Computed values

Within RPBE, In_5 cluster on the bare TiSi₂(001) surface of the C54 phase (lowest-lying isomer found, unreacted with the support) (remark: the same calculation in r2SCAN+rVV10 missed its lab check; the thin slab distorts; the surface is metastable, as it has a lower form) is found to have a binding energy per atom relative to free atoms (positive = bound) of 2.09 eV.
a 5-atom Sn cluster on Si(111), with one CH3 on each top Si atom (lowest form found, unreacted with the surface) was studied in rev-vdW-DF2 (remark: the same calculation in r2SCAN+rVV10 missed its lab check; the program warned about an electronic state), where its binding energy per atom relative to free atoms (positive = bound) equals 2.56 eV.